First-principles data

## antipolar orthorhombic (Pbca) Hf0.5Zr0.5O2 with Zn on 3.12% of the cation sites and compensating vacancies on 1.56% of the O sites, stress-free, one quasi-random Zr16Hf15ZnO63 cell
r2SCAN+rVV10 results
O effective coordination number: 3.4
d_mean(O), bond length: 2.136 Å

## antipolar orthorhombic (Pbca) HfO2 with In on 3.12% of the cation sites and Ta on 3.12% of the cation sites, stress-free, one quasi-random Hf30InTaO64 cell
r2SCAN+rVV10 results
O effective coordination number: 3.4
d_mean(O), bond length: 2.130 Å

## tetragonal (P42/nmc) phase of Hf₀.₅Zr₀.₅O₂ doped with La on 6.25% of cation sites, with 1.56% of the O sites vacant for charge compensation, -3% biaxial strain relative to the polar phase's (111) plane, lowest-energy orientation for this phase, one Hf₁₅Zr₁₅La₂O₆₃ SQS cell
r2SCAN+rVV10 results
remark: the tetragonal cell is distorted, and is tetragonal only on average
O effective coordination number: 3.1
d_mean(O), bond length: 2.131 Å

## (La,Al):ZrO₂, tetragonal P42/nmc, 3.12% La plus 3.12% Al cation-site substitution with compensating vacancies on 1.56% of O sites, relaxed lattice parameters and positions (zero stress), one Zr₃₀LaAlO₆₃ SQS, no configurational averaging
r2SCAN+rVV10 results
O effective coordination number: 3.2
d_mean(O), bond length: 2.137 Å

## antipolar orthorhombic (Pbca) Hf₀.₅Zr₀.₅O₂ doped with 3.12 cat.% Mg, charge-compensated by oxygen vacancies on 1.56% of the O sites, -3% biaxial strain relative to the polar phase's (001) plane, lowest-energy orientation for this phase, one Zr₁₆Hf₁₅MgO₆₃ SQS cell
r2SCAN+rVV10 results
O effective coordination number: 3.4
d_mean(O), bond length: 2.128 Å

## antipolar orthorhombic (Pbca) Hf0.5Zr0.5O2 with Sc on 6.25% of the cation sites and compensating vacancies on 1.56% of the O sites, clamped to the polar phase's (001) plane at 0% biaxial strain, in its own lowest orientation, one quasi-random Hf15Zr15Sc2O63 cell
r2SCAN+rVV10 results
O effective coordination number: 3.4
d_mean(O), bond length: 2.134 Å

## polar orthorhombic Hf₀.₅Zr₀.₅O₂ (space group 29) with cation-site Cr at 6.25% and compensating O vacancies on 1.56% of the O sublattice, relaxed lattice parameters and positions (zero stress), one Hf₁₅Zr₁₅Cr₂O₆₃ SQS, no configurational averaging
r2SCAN+rVV10 results
O effective coordination number: 3.4
d_mean(O), bond length: 2.124 Å

## monoclinic (P21/c) ZrO2 with In on 12.5% of the cation sites and Ta on 12.5% of the cation sites, stress-free, one quasi-random Zr24In4Ta4O64 cell
r2SCAN+rVV10 results
O effective coordination number: 3.4
d_mean(O), bond length: 2.130 Å

## polar orthorhombic HfO₂ whose cation sites are 6.25% La and 3.12% Si, with 1.56% of the O sites vacant to compensate, relaxed lattice parameters and positions (zero stress), one Hf₂₉La₂SiO₆₃ SQS, no configurational averaging
r2SCAN+rVV10 results
remark: a more distorted form of the stress-free polar phase is lower
O effective coordination number: 3.2
d_mean(O), bond length: 2.107 Å

## monoclinic (P21/c) HfO₂ with Al on 6.25% and Sc on 6.25% of cation sites and compensating vacancies on 3.12% of O sites, relaxed lattice parameters and positions (zero stress), one Hf₂₈Al₂Sc₂O₆₂ SQS, no configurational averaging
r2SCAN+rVV10 results
O effective coordination number: 3.3
d_mean(O), bond length: 2.102 Å

## zinc-blende GaN co-doped with 2.08% Mg on the cation sublattice and 2.08% O on the anion sublattice, relaxed lattice parameters and positions (zero stress), one Ga₄₇MgN₄₇O SQS, no configurational averaging
r2SCAN+rVV10 results
O effective coordination number: 4.0
d_mean(O), bond length: 2.000 Å

## monoclinic (P21/c) Hf0.5Zr0.5O2 with Y on 6.25% of the cation sites and compensating vacancies on 1.56% of the O sites, clamped to the polar phase's (001) plane at +3% biaxial strain, in its own lowest orientation, one quasi-random Hf15Zr15Y2O63 cell
r2SCAN+rVV10 results
O effective coordination number: 3.4
d_mean(O), bond length: 2.143 Å

## Ba-Nb co-doped m-HfO₂ (P21/c), 3.12 cat% Ba and 6.25 cat% Nb, relaxed lattice parameters and positions (zero stress), one Hf₂₉Nb₂BaO₆₄ SQS, no configurational averaging
r2SCAN+rVV10 results
O effective coordination number: 3.3
d_mean(O), bond length: 2.123 Å

## P21/c monoclinic phase of Hf₀.₅Zr₀.₅O₂ with La dopants at 12.5% of cation sites and charge-neutralizing O vacancies at 3.12% of sites, +2% biaxial strain relative to the polar phase's (111) plane, lowest-energy orientation for this phase, one Hf₁₄Zr₁₄La₄O₆₂ SQS cell
r2SCAN+rVV10 results
O effective coordination number: 3.2
d_mean(O), bond length: 2.138 Å

## tetragonal (P42/nmc) Hf0.5Zr0.5O2 with Ga on 6.25% of the cation sites and compensating vacancies on 1.56% of the O sites, clamped to the polar phase's (001) plane at -1% biaxial strain, in its own lowest orientation, one quasi-random Hf15Zr15Ga2O63 cell
r2SCAN+rVV10 results
O effective coordination number: 3.2
d_mean(O), bond length: 2.115 Å

## P21/c monoclinic phase of Hf₀.₅Zr₀.₅O₂ with Gd dopants at 6.25% of cation sites and charge-neutralizing O vacancies at 1.56% of sites, 0% biaxial strain relative to the polar phase's (001) plane, lowest-energy orientation for this phase, one Hf₁₅Zr₁₅Gd₂O₆₃ SQS cell
r2SCAN+rVV10 results
O effective coordination number: 3.4
d_mean(O), bond length: 2.135 Å

## Al-Ta co-doped m-ZrO₂ (P21/c), 6.25 cat% Al and 6.25 cat% Ta, -2% biaxial strain relative to the polar phase's (001) plane, lowest-energy orientation for this phase, one Zr₂₈Al₂Ta₂O₆₄ SQS cell
r2SCAN+rVV10 results
O effective coordination number: 3.3
d_mean(O), bond length: 2.101 Å

## monoclinic (P21/c) Hf0.5Zr0.5O2 with V on 6.25% of the cation sites and N on 3.12% of the anion sites, stress-free, one quasi-random Hf15Zr15V2O62N2 cell
r2SCAN+rVV10 results
O effective coordination number: 3.4
d_mean(O), bond length: 2.124 Å
N effective coordination number: 1.0
d_mean(N), bond length: 1.617 Å

## Ti-doped Pbcn Hf₀.₅Zr₀.₅O₂ (37.5 cat.% Ti), relaxed lattice parameters and positions (zero stress), one Ti₁₂Hf₁₀Zr₁₀O₆₄ SQS, no configurational averaging
r2SCAN+rVV10 results
O effective coordination number: 2.8
d_mean(O), bond length: 2.023 Å

## polar orthorhombic Hf₀.₅Zr₀.₅O₂ (space group 29) with cation-site Ca at 3.12% and compensating O vacancies on 1.56% of the O sublattice, (111) film, in-plane biaxial strain +2%, a single quasi-random Zr₁₆Hf₁₅CaO₆₃ configuration
r2SCAN+rVV10 results
O effective coordination number: 3.3
d_mean(O), bond length: 2.147 Å

## wurtzite-type Zn₀.₆₇Mg₀.₃₃O containing Zr at 4.17% of cation sites and charge-balancing cation vacancies at 4.17% of cation sites, relaxed lattice parameters and positions (zero stress), one Zn₂₈Mg₁₆Zr₂O₄₈ SQS, no configurational averaging
r2SCAN+rVV10 results
O effective coordination number: 3.8
d_mean(O), bond length: 1.974 Å

## antipolar orthorhombic (Pbca) Hf0.5Zr0.5O2 with Gd on 6.25% of the cation sites and compensating vacancies on 1.56% of the O sites, stress-free, one quasi-random Hf15Zr15Gd2O63 cell
r2SCAN+rVV10 results
O effective coordination number: 3.4
d_mean(O), bond length: 2.143 Å

## monoclinic Hf₀.₅Zr₀.₅O₂ of space group P21/c doped with Nb at a 12.5% cation-site fraction and N at a 6.25% anion-site fraction, relaxed lattice parameters and positions (zero stress), one Hf₁₄Zr₁₄Nb₄O₆₀N₄ SQS, no configurational averaging
r2SCAN+rVV10 results
O effective coordination number: 3.4
d_mean(O), bond length: 2.126 Å
N effective coordination number: 3.6
d_mean(N), bond length: 2.112 Å

## monoclinic (P21/c) ZrO₂ with La on 12.5% and Si on 6.25% of cation sites and compensating vacancies on 3.12% of O sites, relaxed lattice parameters and positions (zero stress), one Zr₂₆La₄Si₂O₆₂ SQS, no configurational averaging
r2SCAN+rVV10 results
O effective coordination number: 2.9
d_mean(O), bond length: 2.084 Å